{"formula": "gas-phase dissociative ionization e⁻ + InMe(OtBu) → InMe + OtBu⁺ (rearranged) + 2 e⁻", "xc": "ωB97M-V//ωB97X-D3(BJ)", "remark": "not checked against measurements", "thermochemical reaction threshold ΔE(0 K) [eV]": 7.75}
{"formula": "the gas-phase ion-pair formation e⁻ + Sn(allyl)Cl3 → SnCl3⁻ + allyl⁺ + e⁻", "xc": "ωB97M-V//ωB97X-D3(BJ)", "remark": "not checked against measurements", "thermochemical reaction threshold ΔE(0 K) [eV]": 6.16}
{"formula": "the gas-phase dissociative electron attachment e⁻ + RuCl3Br → RuCl2Br + Cl⁻", "xc": "B2GP-PLYP-D3(BJ)//ωB97X-D3(BJ)", "remark": "not checked against measurements; a ground state's spin is unsure", "thermochemical reaction threshold ΔE(0 K) [eV]": -0.86}
{"formula": "gas-phase dissociative electron attachment e⁻ + SnEt3Cl → SnEt3⁻ + Cl", "xc": "ωB97M-V//ωB97X-D3(BJ)", "remark": "not checked against measurements", "thermochemical reaction threshold ΔE(0 K) [eV]": 2.69}
{"formula": "Br-atom loss on electron ionization of gaseous AlClBr (products: AlCl⁺ + Br + 2 e⁻)", "xc": "ωB97M-V//ωB97X-D3(BJ)", "remark": "not checked against measurements", "thermochemical reaction threshold ΔE(0 K) [eV]": 11.39}
{"formula": "gas-phase dissociative ionization e⁻ + 1,4-C6H4(NH2)2 → C6H7N2⁺ (SMILES [NH]c1ccc(N)cc1) + H + 2 e⁻", "case": "parent molecule: 1,4-diaminobenzene", "xc": "ωB97M-V//ωB97X-D3(BJ)", "thermochemical reaction threshold ΔE(0 K) [eV]": 10.27}
{"formula": "the gas-phase ion-pair formation e⁻ + OsO2F → OsOF⁺ + O⁻ + e⁻", "xc": "ωB97M-V//ωB97X-D3(BJ)", "remark": "not checked against measurements; a ground state's spin is unsure; spin-contaminated", "thermochemical reaction threshold ΔE(0 K) [eV]": 13.93}
{"formula": "the gas-phase dissociative ionization e⁻ + HfMe(NMe2) → HfMe⁺ + NMe2 + 2 e⁻", "xc": "CCSD(T)//ωB97X-D3(BJ)", "remark": "not checked against measurements; the spin-orbit correction may lower a closed shell slightly too much", "thermochemical reaction threshold ΔE(0 K) [eV]": 10.57}
{"formula": "gas-phase dissociative electron attachment e⁻ + GaMe(NHMe) → GaMe + NHMe⁻", "xc": "PBE0-D3(BJ)//ωB97X-D3(BJ)", "remark": "not checked against measurements", "thermochemical reaction threshold ΔE(0 K) [eV]": 1.53}
{"formula": "reaction SnF(NH2)(g) + e⁻ → SnF⁻(g) + NH2(g)", "xc": "r2SCAN-D4//ωB97X-D3(BJ)", "remark": "not checked against measurements", "thermochemical reaction threshold ΔE(0 K) [eV]": 2.01}
{"formula": "gas-phase ion-pair formation e⁻ + Ti(MeCp)F3 → TiF3⁻ + MeCp⁺ + e⁻", "xc": "B2GP-PLYP-D3(BJ)//ωB97X-D3(BJ)", "remark": "not checked against measurements; a ground state's spin is unsure", "thermochemical reaction threshold ΔE(0 K) [eV]": 10.27}
{"formula": "the gas-phase dissociative ionization e⁻ + GeH(NH2) → GeH⁺ + NH2 + 2 e⁻", "xc": "B2GP-PLYP-D3(BJ)//ωB97X-D3(BJ)", "remark": "not checked against measurements", "thermochemical reaction threshold ΔE(0 K) [eV]": 11.49}
{"formula": "the gas-phase ion-pair formation e⁻ + TiCp(NH2)2 → TiCp(NH2)⁺ + NH2⁻ + e⁻", "xc": "B2GP-PLYP-D3(BJ)//ωB97X-D3(BJ)", "remark": "not checked against measurements", "thermochemical reaction threshold ΔE(0 K) [eV]": 9.23}
{"formula": "electron-impact dissociative attachment of CoF2(NH2) gas forming CoF(NH2) and F⁻", "xc": "B2GP-PLYP-D3(BJ)//ωB97X-D3(BJ)", "remark": "not checked against measurements", "thermochemical reaction threshold ΔE(0 K) [eV]": -0.12}
{"formula": "F-atom loss on electron ionization of gaseous GaFBr (products: GaBr⁺ + F + 2 e⁻)", "xc": "CCSD(T)//ωB97X-D3(BJ)", "remark": "not checked against measurements", "thermochemical reaction threshold ΔE(0 K) [eV]": 12.76}
{"formula": "F-atom loss on electron ionization of gaseous CF4 (products: CF3⁺ + F + 2 e⁻)", "xc": "CCSD(T)//ωB97X-D3(BJ)", "thermochemical reaction threshold ΔE(0 K) [eV]": 14.60}
{"formula": "gas-phase dissociative ionization e⁻ + ZnMe(SiH3) → ZnMe + SiH3⁺ + 2 e⁻", "xc": "B2GP-PLYP-D3(BJ)//ωB97X-D3(BJ)", "remark": "not checked against measurements", "thermochemical reaction threshold ΔE(0 K) [eV]": 10.94}
{"formula": "electron-impact ion-pair formation from gas-phase TiI2 giving TiI⁺ and I⁻", "xc": "ωB97M-V//ωB97X-D3(BJ)", "remark": "not checked against measurements", "thermochemical reaction threshold ΔE(0 K) [eV]": 7.42}
{"formula": "gas-phase dissociative electron attachment e⁻ + GeH2Ph → GeH2 + Ph⁻", "xc": "ωB97M-V//ωB97X-D3(BJ)", "remark": "not checked against measurements", "thermochemical reaction threshold ΔE(0 K) [eV]": 1.46}
{"formula": "electron-impact dissociative attachment of CF2I2 gas forming CF2I and I⁻", "xc": "PBE0-D3(BJ)//ωB97X-D3(BJ)", "remark": "not checked against measurements", "thermochemical reaction threshold ΔE(0 K) [eV]": -1.02}
{"formula": "gas-phase ion-pair formation e⁻ + GaMe2(NMe3) → GaMe2⁻ + NMe3⁺ + e⁻", "xc": "r2SCAN-D4//ωB97X-D3(BJ)", "remark": "not checked against measurements", "thermochemical reaction threshold ΔE(0 K) [eV]": 7.36}
{"formula": "the gas-phase dissociative ionization e⁻ + NbCl4(SMe) → NbCl4⁺ + SMe + 2 e⁻", "xc": "r2SCAN-D4//ωB97X-D3(BJ)", "remark": "not checked against measurements", "thermochemical reaction threshold ΔE(0 K) [eV]": 9.79}
{"formula": "the gas-phase ion-pair formation e⁻ + HfCpCl2 → HfCpCl⁺ + Cl⁻ + e⁻", "xc": "PBE0-D3(BJ)//ωB97X-D3(BJ)", "remark": "not checked against measurements", "thermochemical reaction threshold ΔE(0 K) [eV]": 8.15}
{"formula": "gas-phase ion-pair formation e⁻ + AsMe3 → AsMe2⁺ + CH3⁻ + e⁻", "xc": "r2SCAN-D4//ωB97X-D3(BJ)", "remark": "not checked against measurements", "thermochemical reaction threshold ΔE(0 K) [eV]": 10.60}